Computed values

Ir7In intermetallic (Fm-3m, no. 225), neutral Ir monovacancy (VIr) (next to 12 Ir), 32-atom supercell, Ir-rich conditions by DFT (r2SCAN) → E_f 2.76 eV
Nb3Ru (Cmcm), (110) surface, 10.4 Å film by DFT (r2SCAN) → mean distance to the closest neighbouring atom 2.658 Å, distance between the top and bottom atomic planes of the slab 9.101 Å, shortest interatomic distance d_min 2.511 Å